Computed values

[r2SCAN+U] monoclinic IrMg2CuO6 (P21/c): principal EFG component Vzz at the Ir site = 17.2 ×10²¹ V/m², Ir-site field-gradient asymmetry parameter = 0.83, Ir quadrupolar coupling constant CQ (absolute value) = 339 MHz, highest Ir NQR frequency = 188 MHz
[r2SCAN+rVV10] monoclinic AuLa4Te2Se (P2/m): principal EFG component Vzz at the Au site = -27.0 ×10²¹ V/m², Au-site field-gradient asymmetry parameter = 0.77, Au quadrupolar coupling constant CQ (absolute value) = 358 MHz, highest Au NQR frequency = 196 MHz
[r2SCAN] tetragonal Hg4Na2K (I4/mmm): principal EFG component Vzz at the Hg site = -14.4 ×10²¹ V/m², Hg-site field-gradient asymmetry parameter = 0.02, Hg quadrupolar coupling constant CQ (absolute value) = 134 MHz, highest Hg NQR frequency = 67.3 MHz
[r2SCAN] tetragonal Ir2Ti2La (I4/mmm): principal EFG component Vzz at the Ir site = -25.2 ×10²¹ V/m², Ir-site field-gradient asymmetry parameter = 0.00, Ir quadrupolar coupling constant CQ (absolute value) = 497 MHz, highest Ir NQR frequency = 249 MHz
[r2SCAN+rVV10] NaHgSb (P63mc): principal EFG component Vzz at the Hg site = 6.71 ×10²¹ V/m², Hg-site field-gradient asymmetry parameter = 0.00
[r2SCAN] rhombohedral InAu2Sb (R-3m): principal EFG component Vzz at the Au site = 3.62 ×10²¹ V/m², Au-site field-gradient asymmetry parameter = 0.00, Au quadrupolar coupling constant CQ (absolute value) = 47.9 MHz, highest Au NQR frequency = 23.9 MHz
[r2SCAN] tetragonal Pt4IrNb5 (P4/mmm): principal EFG component Vzz at the Ir site = 2.66 ×10²¹ V/m², Ir-site field-gradient asymmetry parameter = 0.00, Ir quadrupolar coupling constant CQ (absolute value) = 52.5 MHz, highest Ir NQR frequency = 26.2 MHz
[r2SCAN] LaAuZn (Pnma): principal EFG component Vzz at the Au site = 31.7 ×10²¹ V/m², Au-site field-gradient asymmetry parameter = 0.02
[r2SCAN] tetragonal Al2AuPt2 (P4/mbm): principal EFG component Vzz at the Pt site = -9.83 ×10²¹ V/m², Pt-site field-gradient asymmetry parameter = 0.86, principal EFG component Vzz at the Au site = 10.1 ×10²¹ V/m², Au-site field-gradient asymmetry parameter = 0.00, Au quadrupolar coupling constant CQ (absolute value) = 134 MHz, highest Au NQR frequency = 66.9 MHz
[r2SCAN] Mn2Co2NiPtGa2 (P-4m2): principal EFG component Vzz at the Pt site = 1.25 ×10²¹ V/m², Pt-site field-gradient asymmetry parameter = 0.00
[r2SCAN] tetragonal Zn4AuLa2Si3 (P-4m2): principal EFG component Vzz at the Au site = -22.9 ×10²¹ V/m², Au-site field-gradient asymmetry parameter = 0.00
[r2SCAN+rVV10] trigonal PtNiTe2 (P3m1): principal EFG component Vzz at the Pt site = 8.13 ×10²¹ V/m², Pt-site field-gradient asymmetry parameter = 0.05